DFT results

P63/mmc Zr2InN(0001) on I4/mcm W2B(101) / r²SCAN+rVV10 / work of separation: 5.17 J/m² / shortest distance across: 2.57 Å / contact potential: 0.22 eV
BaMg2Sb2(0001) (P-3m1)/InAs(110) (F-43m) junction / r²SCAN+rVV10 / work of separation: 0.70 J/m² / shortest distance across: 2.55 Å / interface dipole: -0.70 eV
Zr(0001) (P63/mmc)/Ba5Nb4O15(0001) (P-3m1) junction / r²SCAN+rVV10 (remark: this method failed a lab check: work of separation) / work of separation: 2.36 J/m²
PtCoO2(01-12) (R-3m)/AlInAs2(100) (P-4m2) [zincblende (110)] junction / r²SCAN+rVV10 (remark: this method failed a lab check: work of separation) / work of separation: 1.83 J/m²
Ag3Sn(100) (Pmmn)/MgGeP2(110) (I-42d) junction / r²SCAN+rVV10 (remark: this method failed a lab check: work of separation) / work of separation: 1.11 J/m²
Gd3NbO7(010) (Cmcm)/ZnAs(100) (Pbca) junction / r²SCAN+rVV10 / work of separation: 1.08 J/m² / shortest distance across: 2.02 Å / interface dipole: -0.69 eV
Ru(0001) (P63/mmc)/CdSnP2(110) (I-42d) junction / r²SCAN+rVV10 (remark: this method failed a lab check: work of separation) / work of separation: 2.91 J/m²
MgAg(100) (Pm-3m)/Pd(111) (Fm-3m) junction / r²SCAN+rVV10 / work of separation: 3.34 J/m² / shortest distance across: 2.50 Å / contact potential: -1.83 eV